First-principles data

[dielectric-dependent r2SCAN hybrid on r2SCAN geometries] silicon carbide (F-43m), substitutional As on the Si site at the C core of the Lomer edge dislocation, Burgers vector 1/2⟨110⟩, line along ⟨110⟩, glide plane (001), core structure: 5/7 ring, one defect per 12.3 Å of line (remark: the same calculation in r2SCAN missed its lab check in Si; the crystal between the cell's cores is strongly sheared): defect–dislocation binding energy for q = +1, positive for attraction = 0.07 eV
[dielectric-dependent r2SCAN hybrid on r2SCAN geometries] GaN (P63mc), interstitial F at the threading edge (a-type) dislocation, Burgers vector 1/3⟨11-20⟩, line along [0001], glide plane (1-100), core structure: 8 ring, one defect per 10.4 Å of line (remark: the same calculation in r2SCAN missed its lab check in Si; the clean core has a lower form, which was corrected for; the core shifts or is rebuilt, so it depends on the defects' spacing): defect–dislocation binding energy for q = -1, positive for attraction = 3.99 eV